Calculated properties

Calculations on LuPdGe (Imm2, no. 44) (r²SCAN geometry, a < c < b setting) with PBEsol + Boltzmann transport with a constant mean free path (remark: the same calculation in r2SCAN missed its lab check; so anisotropic that a polycrystal's value can lie far from the mean) yield an apparent carrier concentration from the magnitude of the mean Hall coefficient at 295 K of 1.57 ×10²² cm⁻³ and a carrier Hall mobility normalised to a mean free path of 1 nm at 295 K of 1.49 cm² V⁻¹ s⁻¹.